DFT (r2SCAN) gives YRhAl3 in Pnma a volume-normalized absorption cross section of a small nanosphere in water (400–700 nm) of 19 μm²/μm³ and a volume-normalized absorption cross section of a small nanosphere in water (700–1350 nm) of 6.2 μm²/μm³.
r²SCAN+rVV10 gives C12H11IN2S in No. 9 a ΔE_hull of 228 meV per atom, an E_coh of 4.90 eV atom⁻¹, a crystallographic density Dx of 1.88 g/cm^3 and a spin-orbit-corrected formation energy per atom of 0.004 eV atom⁻¹.